Calculations on CsAgSiC (space group Ama2, no. 40) with r2SCAN+D3(BJ) (remark: doubtful: it relaxed to a cell whose proportions differ from the given one's by over 8%) yield a static k value of 8. Calculations on AsSe2S3F (space group P1, no. 1) with HSE06+D3(BJ) (remark: doubtful: it relaxed to a cell whose proportions differ from the given one's by over 8%) yield a formation energy of -0.4 eV per atom. Calculations on Cu2Al3 (space group P-3m1, no. 164) with PBEsol yield a lowest zone-center optical phonon frequency (negative if imaginary) of 126.3 cm-1. Calculations on CdGaSbS (space group R3m) (-0.8% biaxial strain in the (11-20) plane) with MS-PBEl yield a cell volume per atom of 27 Å^3/atom. With r2SCAN, we obtain for Sn4CO (space group P2/m) a bulk modulus B_0 of 36 GPa. With SevenNet-0+D3(BJ) (machine-learned potential), we obtain for SrCuO6I (space group P312, no. 149) (remark: without LO-TO splitting) a highest-frequency Γ mode without LO–TO splitting of 641 cm-1. Calculations on Ta2RuAl3 (space group R-3m) with PET-OMAD-S (machine-learned potential) yield a formation energy of -0.4 eV per atom. Calculations on Au2CuSn (space group R3m, no. 160) with rev-vdW-DF2 yield a formation energy of 0.0 eV per atom.